DFT results

oxygen on a monolayer of Rh on Ir on Rh(111) at +1% strain by the mean of r²SCAN and BEEF-vdW → E_ads(O) at 1/4 ML -1.97 eV, differential E_ad of O (θ from 1/4 to 1/2 ML) -1.58 eV, differential O chemisorption energy (1/2 → 1 ML) -0.78 eV, layer inversion energy for the two outermost layers under adsorbed oxygen 0.24 eV atom⁻¹
a Σ13(510) grain boundary in W with S in hole 3 and S for its tight atom, in a 2-fold cell by LDA (VASP, on a learned potential's structure) → grain boundary segregation energy per defect -1.55 eV, grain-boundary energy γ_GB 1.38 J/m2
elementary silicon diffusion step for charge q = +1 via Si(4+)-O-Si(4+) in amorphous SiO2 structure F (crossing 14, 125° Si-O-Si angle) by HSE06 (CP2K, on relaxed structures, arrangements: 3, mesh: 1) → E_f (relative to the atom in c-Si and the same-charge host) -0.33 eV
chemisorbed oxygen on Ru/Re(0001) capped with one monolayer of Re (-1% strain) by the mean of r²SCAN and BEEF-vdW → E_ads(O) at 1/4 ML -3.49 eV, out-of-plane O vibration frequency at 1/4 monolayer 537 1/cm, layer inversion energy for the two outermost layers under adsorbed oxygen 0.12 eV atom⁻¹